Computed values

titanium disilicide (Cmcm, orthorhombic), bromine diffusing interstitially, kick-out configuration with Br in place of Si at the energy minimum, transport along the fastest axis [001], HBr/H$_2$ atmosphere with 1 bar of each gas, hypothetical dilute solution with no compound forming by PBEsol + harmonic transition-state theory on rescaled r2SCAN geometries and vibrations (remark: not checked against measurements; the lowest interstitial has a host atom off its site, which may take a high barrier to reach; the small cell strains the saddle, raising its energy; one hop wasn't confirmed by a DFT saddle, so a barrier may be higher; a lower path may have been missed; reaching this path from the most stable site may cost more) => log10 of the permeability in atoms/(m s) (100 °C) -106.7, log10 of the permeability in atoms/(m s) (400 °C) -51.5, log10 of the permeability in atoms/(m s) (800 °C) -25.8
monoclinic ZrO2 (P21/c), F on O's site, threefold O site, charge +1, no free-carrier scattering, 1e20 defects/cm³ by HSE06 (partly with r2SCAN force constants) + T-matrix and Boltzmann transport (remark: the same calculation in r2SCAN missed its lab check on dopants that give free carriers; the host's anharmonic force constants fit less well than usual) => mean phonon-defect scattering rate from the mass change alone (2 THz) 0.0020 ns⁻¹, mean phonon-defect scattering rate from the mass change alone (3 THz) 0.017 ns⁻¹, mean phonon-defect scattering rate from the mass change alone (4 THz) 0.32 ns⁻¹
tetragonal (P42/nmc) ZrO2 with Mg on 6.25% of the cation sites and Mo on 6.25% of the cation sites, stress-free, one quasi-random Zr28Mg2Mo2O64 cell by PBEsol (remark: not checked against measurements; the tetragonal cell is distorted, and is tetragonal only on average; the cell is held, and may deform if free) => mean optical permittivity 5.58
MoO$_2$Cl$_2$ on F-terminated TiN(111), with a full F layer occupying the next N layer's sites, coverage 1.08 × 10¹⁴ cm⁻², molecular state by rev-vdW-DF2 (remark: not checked against measurements; partly dissociated, with a bond stretched by over 18%; an idealized termination; at best metastable, as a reacted form is lower in r2SCAN+rVV10; a bond of the surface opens) => adsorption energy (negative if bound) -0.13 eV
aluminum nitride, carbon–carbon defect pair (C$_{N}$–C$_{N}$), charge -1, spin 1/2, about Cs symmetry, nucleus: Al with 3 N at 1.90 to 1.91 Å and 1 C at 1.96 Å, 4.71 Å from the atom with the most spin by PBEsol on HSE06 geometries => net spin on the atom (in its Voronoi cell) 0.047 electrons
hexagonal lanthanum(III) oxide (P$\bar{3}$m1, trigonal), fluorine–germanium defect pair (F$_{O}$–Ge$_{La}$), charge +1, spin 1/2, on the O site with 6 La at a mean 2.73 Å, about Cs symmetry, nucleus: O with 1 Ge at 1.93 Å and 3 La at 2.50 to 2.58 Å, 1.93 Å from the atom with the most spin, mean of 2 alike by DD-PBE0 on HSE06 geometries (remark: this charge is never the stable one) => isotropic ¹⁷O hyperfine coupling a -104 MHz, axial ¹⁷O hyperfine coupling b (A∥ = a + 2b) -20.5 MHz, quadrupole coupling eQVzz/h of ¹⁷O -4.60 MHz, net spin on the atom (in its Voronoi cell) 0.141 electrons
amorphous ternary oxide containing indium and zinc in a mole ratio of 5 to 1, In atom (bonded to 5 O; 3.97 Å from the defect) at an O vacancy (charge +2; the missing O was bonded to 4 In; nearest metals In at 2.3 Å, In at 2.7 Å, In at 2.7 Å, In at 2.9 Å and In at 3.5 Å) by r²SCAN (remark: such values missed their lab check, which had only other elements; a learned potential made the glass; includes a lasting rearrangement of the glass) => quadrupole coupling C_Q of ¹¹⁵In -147 MHz, field-gradient asymmetry η 0.60
gaseous HNiPr2, name: diisopropylamine by G0W0@ωB97X-D3(BJ)//ωB97X-D3(BJ) => binding energy of occupied level 13 (counted from the highest, with levels of like energy grouped) 18.8 eV, binding energy of occupied level 14 (counted from the highest, with levels of like energy grouped) 19.6 eV
hydroxylated α-cristobalite SiO$_2$(101) with 4.9 single silanols per nm², reaction O-Sb(OEt)2* + H2S → O-Sb(OEt)(SH)* + EtOH (co-reactant's ligand exchange; following O-H* + Sb(OEt)3 → O-Sb(OEt)2* + EtOH; the grafted Sb is bonded to one O of the surface), 1.63 nm² supercell by transition-state theory on ωB97M-V//r2SCAN+rVV10 (remark: r2SCAN+rVV10 missed its lab check on barriers) => log10 of the rate constant of crossing the barrier in s⁻¹ (from the adsorbed state, 300 °C) 6.8, log10 of the rate constant of crossing the barrier in s⁻¹ (from the adsorbed state, 400 °C) 7.4
cobalt (P6$_3$/mmc, hexagonal), biaxial tension, ε$_{xx}$ = ε$_{yy}$, σ$_{zz}$ = 0, z ⊥ (0001) by PBEsol => strain normal to the plane (at 12% biaxial strain) -7.7 %, strain normal to the plane (at 14% biaxial strain) -9.4 %, strain normal to the plane (at 16% biaxial strain) -11.4 %
AlAs (F-43m) with Si on 6.25% of the Al sites (1.4×10²¹ cm⁻³), periodic array of neutral dopants, at the undoped r2SCAN lattice, no spin-orbit coupling by r²SCAN (remark: not checked against measurements) => Fermi level above the conduction band edge (undoped host with as many electrons in jellium) 0.490 eV
amorphous As$_2$Se$_3$ network, reaction Se-Se + HF → Se-F + H-Se of one molecule with one Se-Se bond, bond length 2.33 Å at one typical site, Se under attack bonded to 1 Se and 1 As, leaving Se to 1 Se and 1 As, inclined 103° to the bond by PBE0-D3(BJ) on r2SCAN+rVV10 geometries (remark: not checked against measurements; a learned potential made the glass) => energy of the molecule beside the bond before it reacts (relative to the free gas and the empty glass) -0.44 eV
HfZrO4 (Pc), Sc on Hf's site next to Y on Hf's site, an ordered alloy, in its lowest form at each charge by HSE06 (remark: the pair may not be bound; not checked against measurements) => relaxation volume (charge -2, Fermi level at the valence band top) 8.3 Å³, relaxation volume (charge -2, Fermi level at the conduction band bottom) 4.8 Å³, slope of the formation energy with tensile biaxial strain in the (001) plane (charge -2, Fermi level at the valence band top) -130 meV/%, slope of the formation energy with tensile strain under uniaxial stress along [100] (charge -2, Fermi level at the valence band top) 10 meV/%
OH adsorbed on GaAs(110), with one OH on each top Ga and one H on each top As, coverage 0.74 per nm², intact by r2SCAN+rVV10 (remark: the surface is metastable, as it has a lower form; at best metastable, as a reacted form is lower in r2SCAN+rVV10; a bond of the surface opens) => net Bader charge on the adsorbate -0.57 e, vacuum level shift on adsorption 0.03 eV, magnitude of the adsorbate's Hirshfeld spin moment 0.21 μB
hydrogen-free silicon oxycarbide glass with 9 atomic percent carbon (simulated as Si$_{42}$C$_{10}$O$_{64}$), one NO molecule, at one cell's bottleneck, in a ring of 8 Si, 1 C and 7 O atoms, centred 2.29 Å from the nearest atom of the undisturbed glass, closest contact O to O 2.50 Å by PBE0-D3(BJ) on r2SCAN+rVV10 geometries (remark: not checked against measurements; the glass is a bond-switching model; the search can miss sites where the gas takes an electron or reacts; the barrier is only a lower bound for its path) => barrier to permeation (highest point of the easiest path through the glass, relative to the free gas) 0.55 eV, barrier to diffusion (highest point of the easiest path through the glass, relative to the lowest site) 0.88 eV
MgZnO2 (Pmc21) with H on 6.25% of the O sites (2.6×10²¹ cm⁻³), ordered alloy, periodic array of neutral dopants, site beside 2 Mg and 2 Zn, at the undoped r2SCAN lattice, site symmetry m, no spin-orbit coupling by HSE06 on r2SCAN geometries (remark: not checked against measurements; another form is close in energy, and other methods may prefer it) => shift on doping of the lowest level into which the valence band edge splits -0.539 eV, spectral weight of the lowest level into which the valence band edge splits 9 %, shift on doping of the second-lowest level into which the valence band edge splits -0.097 eV, spectral weight of the second-lowest level into which the valence band edge splits 70 %
amorphous Ga-Zn oxide (Ga:Zn = 1:1), O atom (bonded to 3 Ga; 2.60 Å from the defect) at an O vacancy (charge +2; the missing O was bonded to 2 Ga and 1 Zn; nearest metals Ga at 3.0 Å, Zn at 3.0 Å, Ga at 3.0 Å, Ga at 3.0 Å and Ga at 3.7 Å) by LAK on r2SCAN geometries (remark: such values missed their lab check; a learned potential made the glass; includes a lasting rearrangement of the glass) => quadrupole coupling C_Q of ¹⁷O 3.76 MHz
Ru$_2$Al$_3$ (I4/mmm, tetragonal), vacancy-mediated migration of palladium, begun from Pd on an Al site and an Al vacancy, lowest pair configuration with Pd relocated to an Ru site by RPBE on r2SCAN geometries (remark: not checked against measurements; an upper bound; activation energies built on it missed their lab check) => migration barrier (within the (001) plane) 1.24 eV, upper bound on the migration barrier (in all three dimensions) 2.74 eV, top of the highest hop in which the guest moves (above the lowest guest-vacancy pair) 0.42 eV
WOF(ads) → WF(ads) + O(ads) on WSi$_2$(112) (tetragonal, Si termination, F precoverage 9.6 nm⁻²), supercell area of 1.24 nm² by rev-vdW-DF2 (remark: this method missed its lab check on clean surfaces' barriers; the barrier may be too high, as the path starts above the reactants' lowest state; the surface itself rearranges; may include a further rebuilding of the surface) => energy of the transition state less that on the clean surface, both relative to the gas 0.90 eV
free-standing α-Al$_2$O$_3$(0001) slab (corundum, R$\bar{3}$c) with 7 cation layers, 1 lanthanum in place of aluminum per 78 Å² cell, second cation layer, clean surfaces, 2×2, Miller indices from a 4.8×4.8×13.0 Å cell by r2SCAN on r2SCAN+rVV10 geometries (remark: not checked against measurements) => solution energy (taking up hexagonal La2O3 and giving off corundum) 2.902 eV per La, change on doping in the vacuum-level step (face near the dopants minus far face) -1.02 eV
alpha-aluminium oxide (R$\bar{3}$c, rhombohedral), chlorine–yttrium defect pair (Cl$_{O}$–Y$_{Al}$), charge state +1 by r²SCAN => Bader charge of Al (one atom 3.1 Å from the defect's centre) 2.49 e, Bader charge of O (mean over 2 atoms 3.4 Å from the defect's centre) -1.67 e, Bader charge of O (one atom 3.5 Å from the defect's centre) -1.66 e, Bader charge of O (one atom 3.7 Å from the defect's centre) -1.67 e, Bader charge of O (one atom 3.8 Å from the defect's centre) -1.67 e, Bader charge of O (one atom 3.9 Å from the defect's centre) -1.67 e
amorphous form of InGaZnO$_4$, O atom (bonded to 1 In, 1 Ga and 1 Zn; 1.73 Å from the defect) at an O vacancy holding two H (charge 0; as one H on metal and a hydroxyl; the missing O was bonded to 3 In; nearest metals In at 2.0 Å, In at 2.2 Å, In at 2.3 Å, Zn at 3.0 Å and In at 3.2 Å) by HSE06 on r2SCAN geometries (remark: such values missed their lab check; a learned potential made the glass; includes a lasting rearrangement of the glass; the sign means little, as η is near 1) => quadrupole coupling C_Q of ¹⁷O 3.85 MHz
scandium and molybdenum co-doped ZrO$_2$, antipolar orthorhombic phase (Pbca), at 12.5% and 6.25% of cation sites, respectively, fully relaxed Zr$_{26}$Sc$_4$Mo$_2$O$_{64}$ supercell, one special quasi-random structure by PBEsol (remark: not checked against measurements) => energy relative to the polar Pca21 phase -2.3 meV per formula unit
the second transition state in the aqueous cleavage of the Sn-O bond of Sn(CH3)(OH)2-OSn(OH)2CH3 (a cluster model of a tin-oxo resist) by HF, 3 further explicit waters, etchant at 1 mol/L, a path on which the metal first binds the new group; at this point: Sn-O breaks by ωB97M-V/SMD//B3LYP-D4 => Sn-O Wiberg bond order (bond to the leaving group) 0.07, intrinsic atomic orbital charge on the central Sn 1.87 e, intrinsic atomic orbital charge on the leaving O -0.91 e